Simulation summary

When a monoclinic aluminum orthoniobate(100) slab [C2/m, No. 12] (11.7 Å film) is calculated with PET-MAD-S 1.6 (machine-learned potential), the surface formation energy is 1.56 J/m2. When In6SbAs5 [P31m, No. 157] is calculated with DFT (PBEsol), the D_calc is 5.609 g/cm^3, the average nearest-neighbor distance is 2.651 Å, the unit cell dimension a is 7.529 Å, the c-axis length is 7.147 Å, the mean Sb–neighbor distance (4 nearest neighbors) is 2.799 Å and the mean As–neighbor distance (4 nearest neighbors) is 2.644 Å.